First-principles data

[r2SCAN] H2Cd2O2BrCl in P3m1, S substituting for Br, 11.1% S: net spin moment of the cell = 1 μB, largest spin moment on one atom = 0.450 μB